Computed values

Nb₂N in P4₂/mnm, #136; LDA; calculated band gap: 0.00 eV [measured: Nb2N (phase not stated): band gap = 0 eV (a metal, no gap)]
InCuO in R3̄m, #166; HSE06; calculated band gap: 0.00 eV
Ti₂V₂C₃ in R3m, #160, pressure: 12 GPa; WC; calculated band gap: 0.00 eV
LiCdAlTe3 in Cm; HSE06; calculated band gap: 2.17 eV
MgIn₂SeSTe₂ in P1, #1, P1 ordering, 50% unlike pairs; r2SCAN; calculated band gap: 0.64 eV
MgCdGe₂O₄ in Pmm2, #25; PBEsol; calculated band gap: 0.31 eV
InAs in Fm3̄m, #225, keeping the InSb lattice; TM; calculated band gap: 0.00 eV [measured: unstrained InAs (zincblende, F-43m): band gap = 0.35 eV (298 K, direct)]
HgTe in P6₃/mmc, #194; HSE06 (remark: doubtful: it relaxed to a cell whose proportions differ from the given one's by over 8%); calculated band gap: 0.00 eV [measured: HgTe (zincblende, F-43m): band gap = 0.0 eV (298 K, zero-gap, direct)]